DFT results

compound & space group & case & functional & work function Φ [eV] \\
\hline
Zr$_{3}$WOs$_{3}$ (11$\bar{2}$0) surface & #148 & - & r2SCAN meta-GGA & 3.69 \\
ordered Ni$_{2}$Ge$_{0.5}$Si$_{0.5}$ (114) surface & #62 & spin polarisation off & r2SCAN meta-GGA & 4.95 \\
TiV$_{2}$C$_{3}$ (10$\bar{1}$) surface & #12 & - & r2SCAN meta-GGA & 4.03 \\
TaW$_{2}$B$_{2}$ (111) surface & #127 & - & r2SCAN meta-GGA & 4.76 \\
NiAl$_{7}$ (110) surface & #225 & spin polarisation off & r2SCAN meta-GGA & 4.08 \\
NiRhAl$_{2}$ (211) surface & #225 & spin polarisation off & DFT (PBEsol) & 4.48 \\
ordered Ta$_{0.4}$Nb$_{0.6}$Re (215) surface & #123 & - & r2SCAN meta-GGA & 4.05 \\
B2 RuGa (210) surface & #221 & - & r2SCAN meta-GGA & 4.42 \\